compound & space group & system & method & remark & mean electron effective mass [m_e] \\
\hline
NaLi$_{3}$ZrSe$_{2}$S$_{2}$ & No. 35 & - & r2SCAN & doubtful & 1.11 \\
HfSn$_{2}$S$_{2}$Se$_{4}$ & No. 156 & - & vdW-DF2 & - & 0.51 \\
AgAuB2S4 & I-4 & - & HSE06 & - & 0.36 \\
orthorhombic KAlO$_{2}$ & - & under biaxial strain of +1.6% in the (001) plane, other dimensions fixed & r²SCAN+rVV10 & - & 0.43 \\
Sc$_{2}$Se$_{3}$ & No. 70 & -1.5% [001] uniaxial strain & LDA & doubtful & 0.40 \\
BaTa$_{2}$S$_{6}$ & No. 12 & ε$_{biax}$ = +2% in the (100) plane & r2SCAN & - & 0.85 \\
CClN & No. 59 & same cell size and shape as CBrN & LDA & - & 1.19 \\
Cu3 K2 P2 Rb1 & R3̄m & uniaxial strain ε = +2.25% along [112̄0] & r²SCAN+rVV10 & doubtful & 0.40 \\